Computed values

Crystal & Space group & Theory & Debye temperature Θ_D from the average sound velocity [K] \\
\hline
CuNbO3 & R-3c, No. 167 & GGA-PBEsol & 400.9 \\